When a bilayer of α-In2Se3-type Ga2Te3 (fourfold side down) on α-In2Se3-type Ga2Te3 (fourfold side up) in AcBbA AbBcA stacking (stacking notation starts at the bottom, capitals mark anions) is calculated with rev-vdW-DF2 (remark: not checked against measurements; rough, as the gap is nearly or fully closed; a layer's own planes slip at some shifts, so it may keep its form only by symmetry; sensitive to the choice of valence shells), the stacking energy relative to AcBbA BcCaB is 93.68 meV per unit cell and the vertical separation between the closest atomic planes of neighboring layers is 4.217 Å.